formula, symmetry, system, method, remark, maximum zone-center phonon frequency (no LO-TO splitting) [cm⁻¹]
inverse perovskite InSc3N, -, "-3% uniaxial strain along [111], other dimensions held", PBEsol, without LO-TO splitting, 519
cubic Zn2NiHf, No. 216, on the lattice of HfPdZn2, MACE-MPA-0 (machine-learned potential), without LO-TO splitting, 161
monoclinic Sn4Ni3, No. 12, at 15 GPa, PET-OMat-S (machine-learned potential), without LO-TO splitting, 297
orthorhombic Pt2Nb, No. 71, -0.8% biaxial strain in the (001) plane, PET-MAD-S 1.6 (machine-learned potential), without LO-TO splitting, 197
orthorhombic AlGaTaTi, No. 47, -, MACE-MPA-0 (machine-learned potential), without LO-TO splitting, 256
tetragonal GaNi2Co, No. 123, -, r2SCAN, without LO-TO splitting, 281
monoclinic Al5Sb3As2, No. 8, +0.75% biaxial strain in the (001) plane, HSE06, without LO-TO splitting, 347
monoclinic Ni2Co3, No. 12, -, PET-OMat-S (machine-learned potential), without LO-TO splitting, 258
TiHgSe2, R3m, -, PET-MAD-S 1.6 (machine-learned potential), without LO-TO splitting, 327
rhombohedral IrRu3Sc2, No. 166, on the lattice of Sc2Fe3Ir, PBEsol, without LO-TO splitting, 396
trigonal Cd2RaAs2, No. 164, -, PET-MAD-S 1.6 (machine-learned potential), without LO-TO splitting, 154
Ca2Pd3Si, R-3m, -, optPBE-vdW, without LO-TO splitting, 260